DFT results

At the DD-PBE0 on HSE06 geometries level, Pt on the Ga site (PtGa) in zinc-blende GaAs (charge +1, spin 1, about Cs symmetry, nucleus: As with 1 Pt at 2.44 Å and 3 Ga at 2.47 to 2.48 Å, 2.44 Å from the atom with the most spin) (remark: the ground state is unsure; sensitive to the k-mesh) shows a quadrupole coupling eQVzz/h of ⁷⁵As of 27.4 MHz and a net spin on the atom (in its Voronoi cell) of 0.233 electrons.